[r²SCAN+rVV10] BaSc2P2 (P-3m1): nearest-neighbour Sc–P distance = 2.62 angstrom, nearest-neighbour Ba–P distance = 3.33 angstrom